First-principles data

Zr2Al2Si2C5 (R-3m, #166) was studied in HISS, where its density of electronic states g(E) within roughly 0.4 eV on either side of the Fermi level equals 0.093 states/eV per atom, its modulus of rigidity (Hill average) equals 159.8 GPa, its Young's modulus (Voigt–Reuss–Hill average) equals 384.1 GPa, its elastic stiffness coefficient c11 equals 456.2 GPa, its elastic stiffness coefficient c12 equals 147.9 GPa and its elastic stiffness coefficient c13 equals 101.4 GPa.
An Al dopant on a Mg site in Mg2VO4 (Fd-3m, #227) (sublattice concentration 1/8) was studied in PBEsol, where its density of electronic states g(E) within roughly 0.4 eV on either side of the Fermi level equals 0.367 states/eV per atom, its DOS spin polarization near EF equals 99.98 %, its net spin magnetic moment per cell equals 5 μB and its maximum spin magnetic moment on a single atom equals 1.082 μB.
Sc3Pd2Ge4 (C2/m, #12) was studied in LDA, where its density of electronic states g(E) within roughly 0.4 eV on either side of the Fermi level equals 0.420 states/eV per atom.
Within r2SCAN+rVV10, Sc3RuCoAl3Ga (P-6) is found to have a density of electronic states g(E) within roughly 0.4 eV on either side of the Fermi level of 0.528 states/eV per atom.
Within BEEF-vdW, HfZrNb4Al8 (P4/mmm, #123) is found to have a density of electronic states g(E) within roughly 0.4 eV on either side of the Fermi level of 0.446 states/eV per atom and an alloy formation enthalpy from the I4/mmm parent compounds ZrNb2Al4 and HfNb2Al4 of -0.050 meV/atom.
Nb4Mo2SiGe3 (Amm2) was studied in r2SCAN, where its density of electronic states g(E) within roughly 0.4 eV on either side of the Fermi level equals 0.598 states/eV per atom, its modulus of rigidity (Hill average) equals 110.2 GPa, its Young's modulus (Voigt–Reuss–Hill average) equals 279.6 GPa, its alloy formation enthalpy from the P4/mbm parent compounds Nb2MoSi2 and Nb2MoGe2 equals 0.295 meV/atom, its νH equals 0.269 and its polycrystalline longitudinal elastic wave velocity vl equals 6.437 km/s.
A neutral Te vacancy (6-fold site) in TaTe5 (Cmcm) (36-atom cell) was studied in rVV10, where its density of electronic states g(E) within roughly 0.4 eV on either side of the Fermi level equals 0.504 states/eV per atom.
Within r2SCAN, Ir4NiCuGa2 (P4/mmm, #123) is found to have a density of electronic states g(E) within roughly 0.4 eV on either side of the Fermi level of 0.638 states/eV per atom, a DOS spin polarization near EF of -19.71 % and a maximum spin magnetic moment on a single atom of 1.145 μB.
Within r2SCAN, a Ga dopant on a Zn site (next to 4 Ru and 8 Zn) in RuAg2Zn5 (C2/m, #12) (sublattice concentration 1/20) (remark: doubtful: the average over energy may be far from the value at the Fermi level itself, and can even change the other way) is found to have a density of electronic states g(E) within roughly 0.4 eV on either side of the Fermi level of 0.351 states/eV per atom.
An Au dopant on a Ni site in CoNiCuAl3 (P4mm, #99) (sublattice concentration 1/4) was studied in HSE06, where its density of electronic states g(E) within roughly 0.4 eV on either side of the Fermi level equals 0.228 states/eV per atom, its DOS spin polarization near EF equals -11.82 %, its net spin magnetic moment per cell equals 3.242 μB and its maximum spin magnetic moment on a single atom equals 1.216 μB.
Ru substituting for Os in OsSi (Pm-3m) (1 in 16) was studied in r2SCAN+SOC, where its density of electronic states g(E) within roughly 0.4 eV on either side of the Fermi level equals 0.125 states/eV per atom.
Within GFN1-xTB (tight binding), Pt5Se2S2 (Pc, #7) is found to have a density of electronic states g(E) within roughly 0.4 eV on either side of the Fermi level of 0.369 states/eV per atom.
Within PBEsol, V2MoGe6 (C222, #21) is found to have a density of electronic states g(E) within roughly 0.4 eV on either side of the Fermi level of 0.482 states/eV per atom.
A K dopant on a Sr site in Ba2SrTaO6 (P2_1/c, #14) (sublattice concentration 1/4) was studied in LDA, where its density of electronic states g(E) within roughly 0.4 eV on either side of the Fermi level equals 1.018 states/eV per atom.
Ni substituting for Co in TiCoSi (P-62m) (1 in 9) was studied in optB88-vdW, where its density of electronic states g(E) within roughly 0.4 eV on either side of the Fermi level equals 0.717 states/eV per atom.
Within PBEsol, ScAg2Zn (P4mm, #99) is found to have a density of electronic states g(E) within roughly 0.4 eV on either side of the Fermi level of 0.618 states/eV per atom.